Simulation summary

formula & space group & system & theory & remark & surface energy [J/m2] \\
\hline
(121)-oriented NbTiMg$_{2}$O$_{5}$N surface & P1 & - & r2SCAN meta-GGA & - & 1.3 \\
(310)-oriented Fe$_{2}$MnF$_{8}$ surface & Cmmm & - & r²SCAN+U & - & 0.5 \\
(203)-oriented Sc$_{3}$B$_{4}$C surface & C2/m & - & r2SCAN meta-GGA & - & 2.1 \\
Sr2CdAs2 & Cmc21 & (021) surface & r²SCAN+rVV10 & may be polar & 0.9 \\
(001)-oriented In$_{3}$RhNi$_{2}$ surface & Cmmm & NSP calculation & r2SCAN meta-GGA & - & 1.3 \\
(001)-oriented Pt$_{3}$W surface & I4/mmm & - & r2SCAN meta-GGA & - & 2.1 \\
(111)-oriented OsFeMn$_{2}$ surface & P4/mmm & - & r2SCAN meta-GGA & - & 2.1 \\
(10$\bar{1}$0)-oriented Cd$_{4}$Hg$_{3}$Te$_{6}$I$_{2}$ surface & P3m1 & - & r2SCAN meta-GGA & - & 0.2 \\
Pr4Mn8GeSi3C4 & Pm & (110) surface & r2SCAN meta-GGA & - & 1.3 \\
(103)-oriented AlIr$_{4}$Fe$_{2}$Mg surface & I4$_{1}$/amd & - & r2SCAN meta-GGA & - & 2.6 \\
C2SO4F4 & P21/c & (210) surface & r²SCAN+rVV10 & - & 0.1 \\
(131)-oriented Ti$_{3}$BO surface & Cmcm & - & r2SCAN meta-GGA & - & 2.3 \\
Hg2AsBr & I-42d & (001) surface & r²SCAN+rVV10 & - & 0.2 \\
LiBe4H5(BH4)4 & P4/nmm & (001) surface & r2SCAN meta-GGA & - & 0.0 \\
(100)-oriented BiPoONF$_{2}$ surface & Pmm2 & - & r2SCAN meta-GGA & perhaps lowered by a distortion & 0.3 \\
Sr2Mg3ZnP4 & C2/m & (401) surface & r2SCAN meta-GGA & - & 0.6 \\